compound, symmetry, system, theory, average displacement of first-nearest-neighbor atoms away from the defect site [Å], maximum displacement of a host atom from its unrelaxed position [Å]
monoclinic SiO2, C2, "point defect V_O (q = 0) (site 5 of 5), 24-atom cell", DFT-PBE, -0.188, 0.286